HSE06 hybrid DFT predicts that the (0 1 0) facet of monoclinic Mg2Cd2STe3 (#8) (11.1 Å thick film) has an electron affinity χ of 3.45 eV.

GGA-PBEsol gives the (010) surface of FeSeS (P21/c) (11.0 Å film) an electron affinity χ of 4.94 eV.

HSE06 hybrid DFT predicts that the (110) surface of Sc4TiO4Se4 (C2/m) (10.1 Å film) has an electron affinity χ of 4.71 eV.

HSE06 hybrid DFT gives the (010) surface of Sr4O3F2 (C2/m) (5.4 Å film) an electron affinity χ of 1.43 eV.

r2SCAN meta-GGA predicts that the (0 1 0) facet of monoclinic AcHO2 (#11) (12.2 Å thick film) has an electron affinity χ of 0.92 eV.

r²SCAN+D3(BJ) gives the (0 1 0) facet of monoclinic Cu2ZnSiS3Se (#8) (7.4 Å thick film) an electron affinity χ of 3.78 eV.

HISS gives a vanadium atom occupying a Zr lattice site in a sheet of ZrS2 (6.25% V doping) (remark: doubtful) an electron affinity χ of 5.62 eV.

r²SCAN+D4+SOC gives the (101) surface of Sr2SbBr (I41/amd) (11.6 Å film) an electron affinity χ of 1.47 eV.

r2SCAN meta-GGA predicts that the (1 0 0) facet of monoclinic In3Al2P4As (#5) (18.2 Å thick film) has an electron affinity χ of 3.93 eV.

HISS predicts that the (0 1 0) facet of orthorhombic AgGaS2 (#33) (7.9 Å thick film) has an electron affinity χ of 3.67 eV.

HSE06 hybrid DFT gives the (11-20) facet of trigonal Mg2NiO3 (#164) (8.9 Å thick film) an electron affinity χ of 2.42 eV.

DFT-LDA predicts that the (1 0 0) facet of tetragonal InAl4N5 (#82) (14.2 Å thick film) has an electron affinity χ of 5.19 eV.

sX-LDA predicts that the (010) surface of BaAg2HfSe4 (I222) (11.4 Å film) has an electron affinity χ of 4.28 eV.

r²SCAN+D4 predicts that the (11-20) facet of trigonal Hg3S2Se (#156) (4.2 Å thick film) has an electron affinity χ of 4.23 eV.

r2SCAN meta-GGA predicts that the (11-20) surface of ScInS2 (P63/mmc) (3.7 Å film) has an electron affinity χ of 3.36 eV.

GGA-PBEsol predicts that the (11-20) facet of rhombohedral AcCuF6 (#166) (3.6 Å thick film) has an electron affinity χ of 7.59 eV.

DFT-LDA predicts that the (1 0 0) facet of tetragonal BiSO (#139) (3.9 Å thick film) has an electron affinity χ of 3.86 eV.

HISS gives the (0 1 0) facet of monoclinic CuBiO2 (#12) (5.4 Å thick film) an electron affinity χ of 3.02 eV.

HSE06 hybrid DFT predicts that the (1 0 1) facet of tetragonal La2Zr2O5Te2 (#139) (4.1 Å thick film) has an electron affinity χ of 3.01 eV.

GGA-PBEsol predicts that a neutral missing Se atom (site 3 of 3) in a sheet of HfSnSSe3 (supercell of 24 atoms) (remark: doubtful) has an electron affinity χ of 5.25 eV.

SCAN+rVV10 predicts that a nanosheet of Sn2PtS4Se2 (remark: doubtful) has an electron affinity χ of 4.84 eV.

DFT-LDA predicts that the (1 0 1) facet of tetragonal Hg2SiS4 (#121) (15.1 Å thick film) has an electron affinity χ of 5.02 eV.

DFT-LDA predicts that the (100) surface of In2Ga2AlAs5 (I-4m2) (6.2 Å film) has an electron affinity χ of 4.88 eV.

DFT-LDA predicts that the (1 0 0) facet of orthorhombic InAlAsSb (#31) (6.5 Å thick film) has an electron affinity χ of 4.57 eV.

HSE06 hybrid DFT gives the (100) surface of BaCoO3 (Cmcm) (5.7 Å film) an electron affinity χ of 2.66 eV.

HSEsol predicts that the (0 1 0) facet of monoclinic Pb3SSe2 (#11) (8.5 Å thick film) has an electron affinity χ of 3.30 eV.

HSE12 predicts that the (0 1 0) facet of orthorhombic GaBiO4 (#65) (10.1 Å thick film) has an electron affinity χ of 7.33 eV.

GGA-PBEsol gives the (0 0 1) facet of orthorhombic Cs2MnSnTe4 (#70) (19.0 Å thick film) an electron affinity χ of 3.56 eV.

HLE16 gives the (10-10) surface of Al3As2Sb (P63mc) (3.6 Å film) an electron affinity χ of 4.14 eV.

rVV10 predicts that a nanosheet of monoclinic ZrBrCl (#11) (2L) has an electron affinity χ of 4.18 eV.

WC predicts that the (0 1 0) facet of monoclinic InAlPAs (#8) (4.1 Å thick film) has an electron affinity χ of 3.55 eV.

HSE06 hybrid DFT gives neutral antisite S on the Br sublattice in a sheet of ZrS2Br2 (supercell of 30 atoms) (remark: doubtful) an electron affinity χ of 5.56 eV.